cubic diamond (C), substitutional Nb atom (Nb_C), total magnetic moment 0 μB for q = +1 and 1 μB for q = 0 / DD-r2SCAN (remark: such values missed their lab check) / emission linewidth at 0 K for electron capture by the +1 charge state: 0.19 eV
monoclinic HfO₂, W at an interstitial site (Wᵢ), total magnetic moment 1 μB for q = +5 and 0 μB for q = +4 / r²SCAN (remark: the spin is unsure; an unsure charge correction; such values missed their lab check) / emission linewidth at 0 K for electron capture by the +5 charge state: 0.48 eV
bixbyite In₂O₃ (No. 206), vacant In site next to Sn on the In site (Va_In–Sn_In), In sites: CN = 6 to O, d_avg = 2.18 Å, and CN = 6 to O, d_avg = 2.19 Å, M = 2 μB (q = +2), 1 μB (q = +1) / HSE (remark: such values missed their lab check) / emission linewidth at 0 K for electron capture by the +2 charge state: 0.48 eV
wurtzite GaN (P63mc), interstitial Fe, net spin 5 μB at charge +3 and 4 μB at charge +2 / DD-r2SCAN (remark: such values missed their lab check) / emission linewidth at 0 K for electron capture by the +3 charge state: 0.37 eV
wurtzite BeO (No. 186), H at an interstitial site (Hᵢ), spin magnetic moments of 0 and 1 μB in charge states +1 and 0, respectively, metastable in charge state 0 / HISS (remark: one charge is never the lowest (negative U); such values missed their lab check) / luminescence band width at 0 K for capture of a hole by the defect with charge 0: 1.24 eV
alpha-Al2O3 (R-3c), F on O's site next to a vacancy of O, net spin 0 μB at charge +3 and 1 μB at charge +2, in a metastable form at charge +3 / DD-r2SCAN (remark: the pair isn't bound at some charges; such values missed their lab check) / emission linewidth at 0 K for electron capture by the +3 charge state: 0.78 eV / luminescence band width at 0 K for capture of a hole by the defect with charge +2: 0.78 eV
ordered Hf₀.₅Zr₀.₅O₂ (No. 7), Sb on the Hf site (Sb_Hf), spin magnetic moments of 1 and 0 μB in charge states -2 and -3, respectively, metastable in charge state -2 / HSE (remark: one charge is never the lowest (negative U); the same atoms are lower as another defect; the host also self-traps holes; such values missed their lab check) / luminescence band width at 0 K for capture of a hole by the defect with charge -3: 0.42 eV
zircon-type HfSiO₄, N on the O site (N_O), total magnetic moment 1 μB for q = 0 and 0 μB for q = -1 / DD-r2SCAN (remark: such values missed their lab check) / emission linewidth at 0 K for electron capture by the 0 charge state: 0.58 eV / luminescence band width at 0 K for capture of a hole by the defect with charge -1: 0.60 eV